Relaxed structures from a DFT study of CH3CH2O adsorbed on Mo(110) precovered with 10.7 CO per nm²

They can include metastable forms and reference structures, such as a clean host or a free molecule. Learned potentials proposed many of the starting structures, and made any amorphous part.

A slab (C14H5Mo64O13), relaxed in rev-vdW-DF2 with the first 32 atoms held:
96
Lattice="10.9074 0 0 -3.6358 10.2836 0 0 0 25" pbc="T T F"
Mo 0 0 6
Mo 2.727 0 6
Mo 5.454 0 6
Mo 8.181 0 6
Mo -0.909 2.571 6
Mo 1.818 2.571 6
Mo 4.545 2.571 6
Mo 7.272 2.571 6
Mo -1.818 5.142 6
Mo 0.909 5.142 6
Mo 3.636 5.142 6
Mo 6.363 5.142 6
Mo -2.727 7.713 6
Mo 0 7.713 6
Mo 2.727 7.713 6
Mo 5.454 7.713 6
Mo 0.909 1.285 8.226
Mo 3.636 1.285 8.226
Mo 6.363 1.285 8.226
Mo 9.089 1.285 8.226
Mo 0 3.856 8.226
Mo 2.727 3.856 8.226
Mo 5.454 3.856 8.226
Mo 8.181 3.856 8.226
Mo -0.909 6.427 8.226
Mo 1.818 6.427 8.226
Mo 4.545 6.427 8.226
Mo 7.272 6.427 8.226
Mo -1.818 8.998 8.226
Mo 0.909 8.998 8.226
Mo 3.636 8.998 8.226
Mo 6.363 8.998 8.226
Mo 0.024 0.006 10.417
Mo 2.74 0.001 10.443
Mo 1.845 2.573 10.441
Mo 4.536 2.579 10.449
Mo 6.363 5.135 10.44
Mo 9.064 5.137 10.422
Mo -2.718 7.711 10.433
Mo -0.011 7.717 10.438
Mo 8.211 0.018 10.476
Mo -0.892 2.585 10.472
Mo 7.246 2.551 10.487
Mo 0.905 5.138 10.472
Mo 3.654 5.15 10.465
Mo 2.708 7.708 10.453
Mo 5.441 7.714 10.475
Mo 1.842 10.282 10.498
Mo -0.022 3.846 12.602
Mo 1.801 6.439 12.61
Mo 4.537 6.452 12.623
Mo 0.868 1.238 12.654
Mo 9.062 1.162 12.659
Mo 3.666 1.27 12.692
Mo 6.324 1.322 12.676
Mo 2.702 3.845 12.702
Mo 8.208 3.881 12.684
Mo -0.903 6.449 12.652
Mo 7.262 6.397 12.668
Mo 6.385 8.881 12.664
Mo -1.829 8.953 12.688
Mo 0.916 8.998 12.708
Mo 5.44 3.867 12.751
Mo 3.627 9.013 12.788
O 7.633 0.446 14.123
C 2.618 7.874 14.201
C 4.47 4.788 14.344
C 1.697 4.353 14.381
C 5.548 8.167 14.375
C 6.307 3.191 14.457
C 9.139 3.725 14.462
C 0.221 1.462 14.551
C 3.197 1.947 14.558
C -2.591 9.021 14.577
C 0.256 9.53 14.557
C 7.467 6.006 14.666
C -0.544 6.645 14.653
O 2.434 7.446 15.302
O 1.365 4.517 15.487
O 4.272 5.076 15.465
O 5.31 7.885 15.493
C 7.933 0.554 15.587
O 6.479 3.024 15.602
O 9.419 3.723 15.596
O 0.026 1.514 15.695
H 8.208 1.599 15.749
O 3.114 2.136 15.702
O -2.8 9 15.719
O 0.104 9.619 15.706
H 5.181 10.211 15.747
O 7.469 5.896 15.814
O -0.426 6.727 15.796
H 5.866 0.697 16.23
H 2.951 9.348 16.424
C 6.782 0.141 16.461
H 7.062 0.395 17.496

A slab (C14H5Mo64O13), relaxed in rev-vdW-DF2 with the first 32 atoms held:
96
Lattice="10.9074 0 0 -3.6358 10.2836 0 0 0 25" pbc="T T F"
Mo 0 0 6
Mo 2.727 0 6
Mo 5.454 0 6
Mo 8.181 0 6
Mo -0.909 2.571 6
Mo 1.818 2.571 6
Mo 4.545 2.571 6
Mo 7.272 2.571 6
Mo -1.818 5.142 6
Mo 0.909 5.142 6
Mo 3.636 5.142 6
Mo 6.363 5.142 6
Mo -2.727 7.713 6
Mo 0 7.713 6
Mo 2.727 7.713 6
Mo 5.454 7.713 6
Mo 0.909 1.285 8.226
Mo 3.636 1.285 8.226
Mo 6.363 1.285 8.226
Mo 9.089 1.285 8.226
Mo 0 3.856 8.226
Mo 2.727 3.856 8.226
Mo 5.454 3.856 8.226
Mo 8.181 3.856 8.226
Mo -0.909 6.427 8.226
Mo 1.818 6.427 8.226
Mo 4.545 6.427 8.226
Mo 7.272 6.427 8.226
Mo -1.818 8.998 8.226
Mo 0.909 8.998 8.226
Mo 3.636 8.998 8.226
Mo 6.363 8.998 8.226
Mo 0.029 0.008 10.424
Mo 2.738 0.002 10.445
Mo 4.538 2.571 10.435
Mo 9.998 2.559 10.432
Mo 6.355 5.141 10.441
Mo 9.072 5.127 10.438
Mo -2.711 7.709 10.437
Mo -0.009 7.715 10.443
Mo 5.461 7.73 10.445
Mo 5.476 0.001 10.499
Mo 8.205 0.009 10.474
Mo 7.249 2.545 10.474
Mo 1.84 2.595 10.474
Mo 3.639 5.14 10.469
Mo 0.896 5.155 10.462
Mo 2.719 7.698 10.469
Mo 9.067 1.184 12.639
Mo 2.73 3.846 12.626
Mo 1.789 6.43 12.647
Mo 0.851 1.239 12.665
Mo 3.658 1.291 12.69
Mo 6.33 1.325 12.659
Mo 5.463 3.832 12.68
Mo 0.022 3.898 12.678
Mo 8.215 3.889 12.676
Mo 4.483 6.369 12.692
Mo 7.246 6.4 12.671
Mo -0.894 6.472 12.676
Mo 6.378 8.873 12.669
Mo -1.834 8.956 12.694
Mo 0.912 9.006 12.703
Mo 3.635 8.993 12.795
O 7.623 0.482 14.107
C 2.627 7.925 14.24
C 1.012 4.387 14.39
C 5.536 8.266 14.429
C 0.155 1.504 14.541
C 3.137 2.046 14.497
C 6.121 3.266 14.498
C 9.111 3.804 14.496
C 4.332 5.361 14.458
C 0.232 9.635 14.517
C -2.611 9.085 14.572
C 7.383 6.04 14.683
C -0.671 6.792 14.681
O 2.357 7.523 15.328
O 1.312 4.576 15.503
C 7.882 0.659 15.572
O 3.014 2.317 15.622
O 6.273 3.108 15.643
O 4.158 5.135 15.589
O 5.328 8.068 15.568
O -0.055 1.573 15.682
H 8.094 1.724 15.698
O 9.29 3.807 15.65
O -2.815 9.088 15.715
O 0.074 9.747 15.666
H 8.795 0.091 15.775
O 7.365 5.946 15.831
O -0.562 6.885 15.825
H 5.8 0.714 16.179
C 6.741 0.217 16.442
H 2.967 9.416 16.445
H 6.99 0.526 17.47

A slab (C14H5Mo64O13), relaxed in rev-vdW-DF2 with the first 32 atoms held:
96
Lattice="10.9074 0 0 -3.6358 10.2836 0 0 0 25" pbc="T T F"
Mo 0 0 6
Mo 2.727 0 6
Mo 5.454 0 6
Mo 8.181 0 6
Mo -0.909 2.571 6
Mo 1.818 2.571 6
Mo 4.545 2.571 6
Mo 7.272 2.571 6
Mo -1.818 5.142 6
Mo 0.909 5.142 6
Mo 3.636 5.142 6
Mo 6.363 5.142 6
Mo -2.727 7.713 6
Mo 0 7.713 6
Mo 2.727 7.713 6
Mo 5.454 7.713 6
Mo 0.909 1.285 8.226
Mo 3.636 1.285 8.226
Mo 6.363 1.285 8.226
Mo 9.089 1.285 8.226
Mo 0 3.856 8.226
Mo 2.727 3.856 8.226
Mo 5.454 3.856 8.226
Mo 8.181 3.856 8.226
Mo -0.909 6.427 8.226
Mo 1.818 6.427 8.226
Mo 4.545 6.427 8.226
Mo 7.272 6.427 8.226
Mo -1.818 8.998 8.226
Mo 0.909 8.998 8.226
Mo 3.636 8.998 8.226
Mo 6.363 8.998 8.226
Mo 2.735 0.005 10.449
Mo 10.003 2.542 10.421
Mo 1.81 2.573 10.44
Mo 4.542 2.591 10.422
Mo 0.912 5.129 10.44
Mo 3.631 5.146 10.441
Mo 6.354 5.165 10.444
Mo 5.463 7.695 10.443
Mo 7.276 10.267 10.447
Mo 5.461 0.04 10.484
Mo 7.274 2.59 10.483
Mo 9.084 5.136 10.468
Mo -0.009 7.705 10.46
Mo 2.718 7.731 10.486
Mo 8.173 7.723 10.457
Mo 4.531 10.256 10.471
Mo 8.186 3.853 12.602
Mo -0.898 6.411 12.622
Mo 3.682 8.978 12.647
Mo 6.276 1.226 12.693
Mo 0.922 1.284 12.672
Mo 3.533 1.278 12.683
Mo 9.111 1.321 12.671
Mo 5.432 3.811 12.659
Mo 0.03 3.888 12.662
Mo 2.711 3.859 12.69
Mo 1.823 6.449 12.7
Mo 7.263 6.401 12.697
Mo 4.545 6.49 12.698
Mo -1.826 8.946 12.704
Mo 0.919 9.028 12.735
Mo 6.357 9.026 12.693
O 2.447 9.8 14.133
C 0.124 7.721 14.191
C 8.75 2.258 14.423
C 8.145 5.807 14.422
C 3.347 0.432 14.518
C 2.665 6.17 14.537
C 5.454 6.575 14.527
C 5.642 9.676 14.472
C 3.155 3.308 14.602
C 5.982 3.555 14.587
C 0.174 4.443 14.616
C -2.677 8.803 14.559
C 0.603 1.547 14.678
O -0.015 7.519 15.36
O 8.699 2.577 15.547
O 8.45 5.601 15.527
C 2.504 9.498 15.61
O 5.446 9.813 15.616
O 3.255 0.168 15.65
O 3.244 3.162 15.749
O 6.162 3.536 15.731
O 2.818 6.134 15.69
O 5.646 6.661 15.674
O -2.82 8.677 15.704
H 3.353 8.817 15.744
O 0.529 1.595 15.827
O 0.235 4.637 15.753
H 1.58 8.959 15.834
H 7.202 0.99 16.279
H 5.412 1.127 16.321
C 6.266 0.452 16.449
H 6.265 0.125 17.501
